Compound  Symmetry  Case  Method  Remark  Result
trigonal VZrTe4  P-3m1  1 + 1 superlattice  rev-vdW-DF2  -  density of states within about 0.4 eV of the Fermi level 0.644 states/eV per atom; spin polarisation near the Fermi level 47.27 %; largest spin moment on one atom 1.353 μB
ZnSiSb2  I-42d  -  HSE06  -  density 5.081 g/cm³; mean distance to the nearest neighbour 2.602 Å; lattice constant a 6.075 Å; lattice constant c 11.94 Å; mean distance from Sb to its 4 nearest neighbours 2.615 Å
tetragonal BiGd4SbO4  P4/mmm  1 + 1 superlattice  SOGGA  doubtful: it includes the strain energy of another functional's geometry  energy of formation -2.72 eV/atom
orthorhombic NiFeTa3  Cmmm  1 + 1 superlattice  PBEsol  -  density of states within about 0.4 eV of the Fermi level 0.999 states/eV per atom; spin polarisation near the Fermi level -17.75 %; largest spin moment on one atom 1.643 μB